Compound; Space group; System; Theory; Remark; Result
β-trisilicon tetranitride; -; B at an interstitial site (B_i), charge +1, no free-carrier scattering, averaged over directions; HSE06 (partly with r2SCAN force constants) + T-matrix and Boltzmann transport; "the same calculation in r2SCAN missed its lab check on dopants that give free carriers; the defect's scattering is probably a little low; this method makes the pure crystal's conductivity far too high; a defect's relative effect may be much too large"; "defect concentration giving ΔκL/κL,0 = −10% at 300 K 8e+18 cm⁻³; defect concentration giving ΔκL/κL,0 = −50% at 300 K 1.2e+20 cm⁻³"
free-standing SnO monolayer with O at the Sn site; -; -; r2SCAN+rVV10; "the same atoms are lower as another defect; such values missed their lab check"; "charge-state transition level (1-/2-) referenced to the VBM 1.83 eV; charge-state transition level (1-/2-) under the CBM 1.59 eV; ε(-1/-2) − E_vac -4.02 eV"
quartz (silicon(IV) oxide); P3221; As-on-Si substitution (As_Si), net spin 1 μB at charge 0 and 0 μB at charge -1; r2SCAN; "one charge is never the lowest (negative U); such values missed their lab check"; "E_rel (q = 0, from the q = -1 geometry) 1.48 eV; S (q = 0, from the q = -1 geometry) 40; ħΩ (charge 0, 0/-1 configuration coordinate) 31 meV; E_rel (q = -1, from the q = 0 geometry) 1.74 eV; S (q = -1, from the q = 0 geometry) 42; ħΩ (charge -1, 0/-1 configuration coordinate) 35 meV"
clean W(110); -; "reaction Mo(C6H6)2 → C12H11Mo* + H* (by C-H scission) at a full inhibitor layer of aniline (bound by aniline → C6H6N* + ½ H2; 2.0 per nm²), 1.48 nm² cell"; r2SCAN+rVV10; "a spectator ligand has slipped on or left its metal; an unconfirmed saddle; other bonds change too"; "net Bader charge of the reacting W atom at the TS 0.49 e; net Bader charge of the reacting C atom at the TS -0.38 e; net Bader charge of the reacting H atom at the TS -0.18 e"